First-principles data

r2SCAN+rVV10 gives the (110) surface of GaO (Imm2) (11.5 Å film) an electron work function of 5.24 eV.
r2SCAN+D3(BJ) gives a neutral S vacancy (site 2 of 5) in Hf4ZrS10 (P-3m1) (60-atom cell, from the pure elements) a formation energy of 4.67 eV.
rev-vdW-DF2 gives the (110) surface of Nb3Ni2 (I4/mmm) (9.0 Å film) an average DOS within approximately ±0.2 eV of the Fermi level of 1.180 states/eV per atom.
PET-OMat-S (machine-learned potential) predicts that RuRhNi3 (Cm) has a modulus of rigidity (Hill average) of 102.6 GPa, a Young's modulus (Voigt–Reuss–Hill average) of 267.0 GPa, a frequency of the highest optical mode at Γ in the computed cell of 252.3 cm⁻¹, a ν_H of 0.301, an isotropic aggregate V_P of 5.868 km s⁻¹ and an aggregate shear-wave velocity V_S of 3.129 km s⁻¹.
GAM gives a slab model of the (110) surface of TiMnRhGe (approximately 13 Å thick, with Pb on the outermost Ge sites) an average DOS within approximately ±0.2 eV of the Fermi level of 0.557 states/eV per atom, a spin polarization near E_F of -3.30 % and a maximum local spin moment of 3.420 Bohr magnetons.
PBEsol gives Fe₈Co₄Si₃Ge (#215) an average DOS within approximately ±0.4 eV of the Fermi level of 0.598 states/eV per atom, a spin polarization near E_F of 6.74 %, a maximum local spin moment of 2.646 Bohr magnetons and a Fe₂CoGe–Fe₂CoSi mixing energy (F4̄3m endmembers as reference) of 1.817 meV atom⁻¹.
HSE06 gives VSnO₄ (#109) (remark: doubtful: it includes the strain energy of another functional's geometry) a ΔE_f of -2.09 eV/atom.
PBEsol predicts that Fe₅Ni₇ (#65) has an a-axis length of 4.934 Å, a b-axis length of 14.86 Å, a cell parameter along the c axis of 3.507 Å, a density ρ of 8.914 g cm⁻³, a mean NN distance of 2.463 Å and an average distance from Fe to its 12 nearest neighbors of 2.477 Å.
LDA predicts that Ru3Ge (P63/mmc) (remark: doubtful: the average over energy may be far from the value at the Fermi level itself, and can even change the other way) has an average DOS within approximately ±0.4 eV of the Fermi level of 1.278 states/eV per atom.
rSCAN predicts that Sr₃In₃SnGe₂H₃ (#146) has a conduction-band effective mass of 0.26 m₀.
MACE-MPA-0 (machine-learned potential) gives the (1 0 0) facet of TaRh₂Ni (#139) (3.9 Å thick film) a specific surface energy of 2.25 J/m^2.
MACE-MPA-0 (machine-learned potential) gives BaScCuTe₂Se (#36) an aggregate shear-wave velocity V_S of 1.946 km s⁻¹ and a Debye characteristic temperature from elastic data of 211.1 K.
HSE06 gives S substituting for Se in AgAlSe2O8 (C2/m) (1 in 8) (remark: doubtful: it includes the strain energy of another functional's geometry) a substitution energy E_sub of -3.57 eV.
PET-MAD-S 1.6 (machine-learned potential) predicts that the (010) surface of Cu2ZnSiS3Se (Cm) (11.1 Å film) has a specific surface energy of 0.60 J/m^2.
MS1 gives Mg₈Ag₆AlGa (#139) (remark: doubtful: it includes the strain energy of another functional's geometry) a ΔE_f of -0.25 eV/atom.
optPBE-vdW gives monoclinic cobalt diantimonide (#14) (remark: doubtful: it includes the strain energy of another functional's geometry) a ΔE_f of -0.13 eV/atom. In the lab, it shows a formation enthalpy of -54 kJ/mol, or -0.187 eV/atom (298 K).
HSE06 predicts that the (1 0 0) facet of lead zirconate (#14) (13.9 Å thick film) has a CBM depth below vacuum of 1.89 eV.
r²SCAN predicts that Mg₇CdRh₄ (#5) (pair arrangement: intermediate) has a shortest Cd–Cd distance of 3.799 Å.
r2SCAN+rVV10 gives FeRhS4 (P21/c) an average DOS within approximately ±0.4 eV of the Fermi level of 0.632 states/eV per atom.
HISS gives the (112̄0) facet of Cu₂Al₃ (#164) (6.1 Å thick film) (remark: doubtful: it includes the strain energy of another functional's geometry) a specific surface energy of 1.06 J/m^2.
r²SCAN predicts that Sc₈CoAu₅Cu₂ (#139) has an average DOS within approximately ±0.4 eV of the Fermi level of 0.663 states/eV per atom and a spin polarization near E_F of -1.82 %.
PBEsol gives ZrMnCu₄ (#216) a volume of 13.4 Å3/atom.
HSE06 predicts that the (1 1 0) facet of V₄Mo₄Cr (#139) (6.4 Å thick film) (remark: doubtful: it includes the strain energy of another functional's geometry) has a specific surface energy of 3.06 J/m^2.
LDA predicts that BaPdCuSb2 (P4/nmm) (remark: doubtful: it includes the strain energy of another functional's geometry) has a ΔE_f of -0.67 eV/atom.
HSE03 gives a (11-20) film of LaIrZn (about 11 Å thick, with Co for the outermost Ir) a theoretical energy gap of 0.00 eV.
MS0 gives the (112̄0) facet of RaCa₂As₂ (#164) (9.7 Å thick film) a CBM depth below vacuum of 2.24 eV.
PBEsol predicts that Mg₅Pt₆Al (#71) has a bulk modulus K of 148 GPa.
PBEsol predicts that the (010) surface of WInO4 (P21/c) (7.2 Å film) has a specific surface energy of 0.91 J/m^2.
HISS+SOC predicts that the (0 0 1) facet of BiAlO₃ (#54) (19.6 Å thick film) has an ionization potential (IP) of 6.75 eV.
SevenNet-l3i5 (machine-learned potential) predicts that the (1 0 0) facet of La₂Pd₂Sn (#127) (3.9 Å thick film) has a specific surface energy of 0.81 J/m^2.
HSE06 predicts that the (0 1 0) facet of tellurium (#19) (4.2 Å thick film) has a theoretical lowest direct bandgap of 1.444 eV. As measured, bulk Te (P3121) has a band gap of 0.32 eV (300 K, direct).
LDA gives the (1 1 0) facet of Mg₄ZnIn₅ (#123) (8.9 Å thick film) an average DOS within approximately ±0.2 eV of the Fermi level of 0.427 states/eV per atom.